Computed values

When Fe11O16 (Cc) is calculated with r2SCAN+U, the E(lowest non-altermagnetic order) − E(lowest altermagnetic order) is -45.6 meV per magnetic atom.
We ran r2SCAN+rVV10 on NiTeSe5 (P2_1/m, monoclinic) and found that its ΔEf is -0.10 eV/atom.
When V4Pd5Cu (P4/m) is calculated with r²SCAN, the magnetization M is 0.00 μB per atom.
We ran r2SCAN+rVV10 on Pt3CTe (P-3m1, trigonal) and found that its ρ is 13.53 g/cm3, its E_compound − E_competing phases is 143 meV/atom, its cohesive energy is 5.72 eV/atom and its DOS(EF) is 0.59 per eV per atom.